crystal & symmetry & functional & remark & formation energy [eV/atom] & experimental value \\
\hline
TaHfC2 & P4/mmm & WC & - & -0.88 & - \\
BN & P63/mmc & rev-vdW-DF2 & - & 0.41 & BN (hexagonal, P63/mmc): formation enthalpy = -254.4 kJ/mol (298 K) \\
TiTaN & P3m1 & PBEsol & - & -1.26 & - \\
B2 TaMo & - & r²SCAN & - & -0.20 & - \\
NbTa2C3 & P-3m1 & PBEsol & - & -0.67 & - \\
macedonite (PbTiO3) & - & r²SCAN & - & -2.59 & formation enthalpy = -1198.7 kJ/mol, or -2.4847 eV/atom (macedonite, 298.15 K) \\
ordered Sn0.25Si0.75 & R3m & SCAN & - & 0.17 & - \\
ZrSnO4 & I41/amd & PBEsol & - & -2.41 & - \\
Hf3CN2 & P-3m1 & PET-MAD-S 1.6 (machine-learned potential) & - & -1.70 & - \\
ScYN2 & P4/nmm & PBEsol & - & -1.93 & - \\
ordered Ga0.5Al0.5Sb & I-42d & LDA & doubtful: it includes the strain energy of another functional's geometry & -0.13 & - \\
TiAgIrAl & F-43m & PET-OMAD-S (machine-learned potential) & - & -0.52 & - \\